{"formula": "amorphous HfO2 surface with OH at an areal density of 6.7 nm⁻²", "case": "surface Hf atom (bonded to 6 O, and to O of the adsorbate; 3.1 Å below the adsorbate-free surface's top heavy atom; one of 2 alike) beside adsorbed atomic O, θ = 0.84 nm⁻²", "xc": "r2SCAN+rVV10", "remark": "one small patch, and a learned potential made the glass; a bond of the surface opens", "minimum bond distance r_min(Hf–O) [Å]": 2.05, "max. Hf-O bond distance [Å]": 2.22, "d(Hf–O_ads) [Å]": 2.18}
{"formula": "(101) face of alpha-cristobalite SiO2 carrying 4.9 hydroxyls per square nanometre as single silanols", "case": "Hf atom (in C3H9HfO3; bonded to 3 O, and to 2 O of the surface) of the adsorbed product of the step O-H* + Hf(OMe)4 → O-Hf(OMe)3* + MeOH, θ = 0.61 nm⁻²", "xc": "r2SCAN+rVV10", "remark": "the product may have lower forms", "minimum bond distance r_min(Hf–O) [Å]": 1.89, "max. Hf-O bond distance [Å]": 2.03, "d_min(Hf_ads–O_surf) [Å]": 1.95, "longest Hf–O bond length to the surface [Å]": 2.35, "vertical position with respect to the top non-H surface atom prior to adsorption [Å]": 1.2}